{"formula": "Cr6FeCoB4", "sg": "#38", "case": "(001) biaxial strain, ε = +0.8%", "xc": "r²SCAN", "V/N [Å3/atom]": 9.0}
{"formula": "NbMn3Te4", "sg": "#215", "xc": "HSE06", "remark": "doubtful: it includes the strain energy of another functional's geometry", "heat of formation [eV atom⁻¹]": -0.45}
{"formula": "silica", "sg": "#9", "case": "(001)-plane biaxial strain: +1.5%, cell clamped out of plane", "xc": "Tersoff (force field)", "energy relative to the unstrained structure [meV per atom]": 3.704, "avg. in-plane stress (+ = tension) [GPa]": 2.461}
{"formula": "Ti3Ag", "sg": "#221", "xc": "PBEsol", "DOS within ~0.2 eV of EF [states/eV per atom]": 1.827, "average vF [10⁵ m/s]": 1.642}